With r2SCAN, we obtain for a Ni_{Zn} center (next to 4 Ir and 4 Zn) in TaIrZn2 [F-43m] (1 out of 16) (remark: doubtful: the moment doesn't fit the electron count, so bands are partly filled on this k-mesh) a total spin magnetic moment of the cell of 1.406 μ_B and a largest on-site spin moment of 0.558 μ_B.
With HSE06, we obtain for a neutral V_{O} center in Sr2ZrAlO6 [Fm-3m] (30-atom cell, chemical potentials of the pure elements) (remark: doubtful: it includes the strain energy of another functional's geometry) a formation energy E_f of -1.3 eV.
With r²SCAN+rVV10+SOC, we obtain for a neutral Pt interstitial in La3Pt2NiZn3 [P-62m] (27-atom cell, from the pure elements) (remark: doubtful: it includes the strain energy of another functional's geometry) a formation energy E_f of -0.5 eV.
With LDA, we obtain for a (100)-oriented In4AlSb5 surface [I-4m2] (6.9 Å thick film) a calculated direct band gap of 0.466 eV.
With PBEsol, we obtain for a P_{As} center in Y4AsTe3 [Cmmm] (1 out of 4) a density of states within about 0.4 eV of the Fermi energy of 0.435 states/eV per atom.
With r2SCAN, we obtain for a (11-20)-oriented Hf2CSn surface [R3m] (9.9 Å thick film) a mean distance to the closest neighbouring atom of 2.393 Å, an extent of the slab's atomic coordinates along the surface normal of 8.222 Å and a separation of the closest pair of atoms of 2.111 Å.
Calculations on the (11-20) surface of HgBiAs [P3m1] (10.2 Å film) with MS-B86bl yield an ionization energy of 4.2 eV.
Calculations on a Cu_{Fe} center in FePt2Ni [P4/mmm] (1 out of 8) with MACE-MPA-0 (machine-learned potential) yield a ΔE_sub of 0.3 eV.
With HSE06, we obtain for the (110) facet of AlNbO4 (aluminum niobate) [I41md] (9.1 Å thick film) a mean distance to the closest neighbouring atom of 1.847 Å, an extent of the slab's atomic coordinates along the surface normal of 8.764 Å and a separation of the closest pair of atoms of 1.814 Å.
Calculations on a (100)-oriented Y2Cu2Ga surface [C2/c] (9.1 Å thick film) with PBEsol yield a surface formation energy of 1.3 J/m2.
Calculations on a (11-20)-oriented Ba2AuO2Br surface [R-3m] (4.3 Å thick film) with r2SCAN yield a calculated direct band gap of 2.646 eV.
With r²SCAN+D3(BJ), we obtain for a Cu_{Zn} center (site 4 of 5) in Mg3Zn5S5Se3 [Pm] (1 out of 10) (remark: doubtful: it includes the strain energy of another functional's geometry) a ΔE_sub of 1.8 eV.